DFT results

crystal, space group, case, method, shear modulus [GPa], Young's modulus [GPa]
Rb3Cu3Bi2, R-3m, -, r²SCAN+rVV10, 8.9, 23.4
W2Ni3Si, R-3m, -, GGA-PBE, 144.4, 368
MoSiAs, P4/nmm, -, r²SCAN, 90, 228
Ca2CdPb, Fm-3m, -, r²SCAN, 27, 65
Fe3CoSi4, R3, no spin, r²SCAN, 143, 359
BaAg2Sn2, I4/mmm, -, r²SCAN, 19, 50
CaHgIn, P63/mmc, -, r²SCAN, 31, 75
Ni6Mn3Se4S4, R3m, no spin, GGA-PBE, 54, 140